r2SCAN+rVV10 gives a tetragonal AlInAs$_{2}$(001) [zincblende (100)]/tetragonal CdSnAs$_{2}$(100) stack, lattice match 4 (remark: not checked against measurements) a valence band offset E$_{v}$(film) − E$_{v}$(substrate) of -0.20 eV.

r2SCAN predicts that monoclinic Mg$_{2}$S$_{3}$Zn in #9 has a single-axis rms displacement u$_{rms}$ (Mg, 0 K) of 0.059 Å, a single-axis rms displacement u$_{rms}$ (Zn, 0 K) of 0.048 Å and a single-axis rms displacement u$_{rms}$ (S, 0 K) of 0.053 Å.

r2SCAN+rVV10 predicts that (O2)FeF6 in P-1 has a first-neighbor distance r(O–O) of 1.14 Å and a minimum Fe–F interatomic distance of 1.73 Å.

r2SCAN+SOC gives cubic AlCoFeGe in #216 an E$_{MAE}$ of 0.18 meV per magnetic atom.

r2SCAN+rVV10 with HSE06 band edges predicts that TaN(10$\bar{1}$0) (P$\bar{6}$m2)/cubic PbS(100) (remark: this method failed a lab check: a barrier's change between two metals on one substrate) has an electron Schottky barrier of 0.22 eV.

r2SCAN+SOC gives Fr2NaCrH6 in P-3m1 a magnetocrystalline anisotropy K of 0.046 MJ/m³ and an E$_{MAE}$ of 0.058 meV per magnetic atom.

r2SCAN+rVV10 with HSE06 band edges gives the 2D heterostructure Bi$_{2}$Te$_{2}$S/MoSi$_{2}$N$_{4}$ a conduction band offset E$_{c}$(top layer) − E$_{c}$(bottom layer) of -1.403 eV.

r2SCAN+SOC gives orthorhombic MnPTi in #62 a magnetocrystalline anisotropy K of 0.033 MJ/m³, an E$_{MAE}$ of 0.0079 meV per magnetic atom, an anisotropy field of 0.13 T, a magnetic hardness parameter √(K/(μ₀M_s²)) of 0.33 and an upper limit of the energy product of 51 kJ/m³.

r2SCAN gives 4H-barium rhodate a lowest of the three principal unscreened plasma energies of 1.12 eV, a lowest volume plasmon energy E$_{p}$ of 22.42 eV and a hyperbolic bandwidth of 0.00 eV.

r2SCAN predicts that monoclinic Ag$_{2}$AuBa$_{8}$Pt in #10 has an unsigned quadrupole coupling constant (QCC) of Au of 45.9 MHz and a highest-frequency Au NQR line of 26.0 MHz.

r2SCAN predicts that orthorhombic PtRuScZn in #47 has a V$_{zz}$(Pt) of 21.0 ×10²¹ V/m² and a Pt-site field-gradient asymmetry parameter of 0.67.

r2SCAN+rVV10 with HSE06 band edges predicts that F-43m BN(110) on R-3m GeSb2Te4(0001) (remark: this method missed its lab check) has a conduction band offset E$_{c}$(film) − E$_{c}$(substrate) of 2.43 eV.

r2SCAN+rVV10 gives BaAu2SnSe4 in C2221 an unsigned quadrupole coupling constant (QCC) of Au of 545 MHz and a highest-frequency Au NQR line of 274 MHz.

r2SCAN with HSE06 band edges predicts that Cu at an interstitial site in orthorhombic silver sesquioxide (Ag$_{2}$O$_{3}$) in #43 (atomic chemical potentials pinned by the products of host decomposition) has a defect formation energy of the +3 charge state for E$_{F}$ at the valence band edge of -0.84 eV, a defect formation energy of the +2 charge state for E$_{F}$ at the valence band edge of -1.33 eV and a defect formation energy of the +1 charge state for E$_{F}$ at the valence band edge of -0.08 eV.

r2SCAN+SOC predicts that tetragonal FeIr$_{3}$Si$_{4}$Zr$_{2}$ in #115 has an orbital magnetic moment of zirconium with spins along c of 0.007 μB.

r2SCAN gives tetragonal Hf$_{4}$NiZn$_{3}$ in #123 an elastic anisotropy index Aᵁ of 1.0.

r2SCAN+SOC gives electron transport in cubic CRh$_{3}$Sc in #221 (remark: The undoped crystal's own electrons and holes change the coefficient by 10 μV/K or more up to 10²¹ per cm³ at 300 K, up to 10²¹ at 600 K and up to 10²¹ at 900 K, and the second set's often at heavier doping and lower temperature too. Those values, of which some even have their sign reversed, hang on the overlap, and on giving electrons and holes the same relaxation time. r2SCAN can close a real gap. HSE06 gives these bands no gap) a thermopower at 300 K for a doping level of 1e+18 cm⁻³ of 1 uV/K.

r2SCAN+rVV10 predicts that monoclinic Au$_{2}$Ba$_{8}$Rh in #12 has a net magnetic moment μ of 0.00 Bohr magnetons per atom.

HSE06 gives a Cd atom occupying a Si site in a-Si$_{3}$N$_{4}$ (site average) (remark: this method missed its lab check in oxides; a learned potential made the glass; only 1 of 6 sites gave a value) a vertical trap level above the valence band edge for q = -2 → -1 of 0.54 eV and an energy separation from the vertical -2 → -1 level up to the conduction band edge of 3.89 eV.

GW (G₀W₀@r2SCAN) gives tetragonal AlCu$_{2}$InS$_{4}$ in #82 a theoretical band-gap energy of 2.06 eV.

r2SCAN predicts that monoclinic AuCaSi$_{2}$ in #11 has a V$_{zz}$(Au) of 23.5 ×10²¹ V/m² and an Au-site field-gradient asymmetry parameter of 0.94.

r2SCAN gives rhombohedral Au$_{2}$Pd$_{15}$Sr$_{2}$ in #166 an unsigned quadrupole coupling constant (QCC) of Au of 113 MHz and a highest-frequency Au NQR line of 56.4 MHz.

r2SCAN gives the 197Au Mössbauer spectrum of Sr3Au2P4 in C2/m a quadrupolar splitting for Au of 3.93 mm/s, a V$_{zz}$(Au) of 36.9 ×10²¹ V/m² and an Au-site field-gradient asymmetry parameter of 0.17.

r2SCAN+rVV10 with HSE06 band edges predicts that a rhombohedral BaTiO$_{3}$(11$\bar{2}$0)/rhombohedral RbNdO$_{2}$(10$\bar{1}$4) stack (remark: 4f levels left out) has a valence band offset E$_{v}$(film) − E$_{v}$(substrate) of -0.96 eV and a conduction band offset E$_{c}$(film) − E$_{c}$(substrate) of -2.08 eV.

HSE06 predicts that monoclinic Cl$_{9}$Cs$_{3}$NaV$_{2}$ in #12 has a theoretical minimum direct energy gap of 0.54 eV.

r2SCAN+rVV10 gives recoil-free γ-ray resonance absorption by iridium-193 in monoclinic ClI$_{2}$Ir in #12 a quadrupolar splitting for Ir of 0.68 mm/s, a V$_{zz}$(Ir) of 4.22 ×10²¹ V/m² and an Ir-site field-gradient asymmetry parameter of 0.49.

r2SCAN predicts that recoil-free γ-ray resonance absorption by iridium-193 in tetragonal BIrRh$_{2}$Zr in #123 has a quadrupolar splitting for Ir of -2.79 mm/s, a V$_{zz}$(Ir) of -18.1 ×10²¹ V/m² and an Ir-site field-gradient asymmetry parameter of 0.00.

r2SCAN+SOC gives rhombohedral aluminium monoxycarbide (Al$_{2}$CO) in #166 (remark: The undoped crystal's own electrons and holes change the coefficient by 10 μV/K or more up to 10¹⁸ per cm³ at 900 K, and the second set's often at heavier doping and lower temperature too. Those values hang on the gap, and on giving electrons and holes the same relaxation time. r2SCAN usually makes a gap too narrow. HSE06 gives these bands a gap of 1.76 eV) an undoped a-axis Seebeck coefficient at 600 K of -198 uV/K and a thermopower S (undoped, c direction, 600 K) of -1089 uV/K.

r2SCAN+U gives triclinic CuF$_{8}$Hg$_{2}$Tl in #2 a V$_{zz}$(Hg) of -7.21 ×10²¹ V/m², a Hg-site field-gradient asymmetry parameter of 0.40, an unsigned quadrupole coupling constant (QCC) of Hg of 67.5 MHz and a highest-frequency Hg NQR line of 34.6 MHz.

r2SCAN predicts that recoil-free γ-ray resonance absorption by iridium-193 in hexagonal GaIrMg$_{2}$ in #194 has a quadrupolar splitting for Ir of -0.55 mm/s, a V$_{zz}$(Ir) of -3.56 ×10²¹ V/m² and an Ir-site field-gradient asymmetry parameter of 0.00.

r2SCAN+SOC predicts that Sn3As2Te2S4 in R-3m (remark: The undoped crystal's own electrons and holes change the coefficient by 10 μV/K or more up to 10¹⁸ per cm³ at 300 K, up to 10¹⁹ at 600 K and up to 10²⁰ at 900 K, and the second set's often at heavier doping and lower temperature too. Those values hang on the gap, and on giving electrons and holes the same relaxation time. r2SCAN usually makes a gap too narrow. HSE06 gives these bands a gap of 0.18 eV) has a σ$_{cc}$/τ at zero doping and T = 300 K of 0.21 ×10¹⁸ per Ω m s, a σ$_{cc}$/τ at zero doping and T = 600 K of 1.3 ×10¹⁸ per Ω m s and a σ$_{cc}$/τ at zero doping and T = 900 K of 3.3 ×10¹⁸ per Ω m s.

r2SCAN+rVV10 gives monoclinic niobium(III) iodide (NbI$_{3}$) in #15 a band gap pressure coefficient of -53.6 meV/GPa, a theoretical change in band gap per unit volumetric strain of 0.72 eV, a theoretical direct band gap deformation potential ∂E$_{g}$,dir/∂ln V of 0.72 eV, a logarithmic volume derivative of the magnetic moment of 0.38 and a bulk modulus B of 13.4 GPa.